Hf2Sn2S3Te3Se2 (Pm) by r2SCAN+rVV10 (remark: doubtful: it includes the strain energy of another functional's geometry) -> energy of mixing ΔE_mix (reference states: Hf2Sn2S3Se5 and Hf2Sn2S3Te5, both in space group Pm) 8.569 meV atom⁻¹